Calculated properties

* a-InGaZnO4 (cooling rate 270 K/ps), Ga atom (bonded to 4 O at 1.80 to 1.86 Å), quenched structure 3, no defects: r²SCAN (remark: such values missed their lab check; a learned potential made the glass) gallium-71 quadrupolar coupling C_Q 12.0 MHz, asymmetry parameter of the nuclear quadrupole interaction 0.60
* amorphous GaZnO_x (Ga/Zn = 1/5), Ga atom (bonded to 4 O at 1.81 to 1.93 Å), quenched structure 2, no defects: r²SCAN (remark: such values missed their lab check; a learned potential made the glass) gallium-71 quadrupolar coupling C_Q -15.4 MHz, asymmetry parameter of the nuclear quadrupole interaction 0.29
* amorphous Ga2O3, Ga atom (bonded to 6 O at 1.90 to 2.09 Å) (the lower in coupling of 2 such), defect-free, quenched sample 1: LAK on r2SCAN geometries (remark: such values missed their lab check; a learned potential made the glass) gallium-71 quadrupolar coupling C_Q 7.9 MHz
* amorphous InGaZnO_x (In/Ga/Zn molar ratio 5/1/6), Ga atom (bonded to 4 O at 1.83 to 1.91 Å), quenched structure 1, no defects: LAK on r2SCAN geometries (remark: such values missed their lab check; a learned potential made the glass) gallium-71 quadrupolar coupling C_Q 18.3 MHz
* amorphous InGaZnO_x (In/Ga/Zn molar ratio 1/2/1), Ga atom (bonded to 4 O at 1.84 to 1.89 Å), quenched structure 4, no defects: HSE06 on r2SCAN geometries (remark: such values missed their lab check; a learned potential made the glass) gallium-71 quadrupolar coupling C_Q -17.4 MHz
* amorphous InGaZnO_x (In/Ga/Zn molar ratio 2/2/1), Ga atom (bonded to 4 O at 1.83 to 1.93 Å), quenched structure 2, no defects: r²SCAN (remark: such values missed their lab check; a learned potential made the glass) gallium-71 quadrupolar coupling C_Q 16.9 MHz, asymmetry parameter of the nuclear quadrupole interaction 0.49
* amorphous InGaZnO_x (In/Ga/Zn molar ratio 1/3/2), Ga atom (bonded to 4 O; 1.90 Å from the defect) at an O vacancy (charge +2; the missing O was bonded to 3 Ga; nearest metals Ga at 1.9 Å, Ga at 1.9 Å, Ga at 2.4 Å, Zn at 2.7 Å and Zn at 3.1 Å): HSE06 on r2SCAN geometries (remark: such values missed their lab check; a learned potential made the glass) gallium-71 quadrupolar coupling C_Q 27.1 MHz
* amorphous InGaZnO_x (In/Ga/Zn molar ratio 1/1/2), Ga atom (bonded to 4 O; 3.07 Å from the defect) at interstitial H (charge -1; as a hydroxyl; nearest metals Zn at 2.3 Å, In at 2.5 Å, In at 2.8 Å, Zn at 2.8 Å and Ga at 3.1 Å): r²SCAN (remark: such values missed their lab check; a learned potential made the glass; it may ionize in a larger cell; metals trap two of the electrons, and in HSE06 such forms are almost never as stable as charge +1; includes a lasting rearrangement of the glass; the sign means little, as η is near 1) gallium-71 quadrupolar coupling C_Q 9.5 MHz, asymmetry parameter of the nuclear quadrupole interaction 0.97